{"formula": "barium (Ba)", "sg": "Fm3̄m, no. 225", "case": "r2SCAN-relaxed structure", "xc": "r2SCAN+SOC", "remark": "the lattice has imaginary phonons at 295 K in one or more functionals", "average carrier speed at the Fermi level [×10⁵ m/s]": 2.92}
{"formula": "filled skutterudite Co₄SnSb₁₂", "case": "r2SCAN-relaxed structure", "xc": "r²SCAN", "average carrier speed at the Fermi level [×10⁵ m/s]": 4.83}
{"formula": "Li8Pb3", "sg": "R-3m", "case": "r2SCAN structure", "xc": "HSE", "average carrier speed at the Fermi level [×10⁵ m/s]": 8.82}
{"formula": "Cs3Cu8Se6", "sg": "C2/m", "case": "r2SCAN structure, axes b < c < a", "xc": "r2SCAN+SOC", "average carrier speed at the Fermi level [×10⁵ m/s]": 2.32}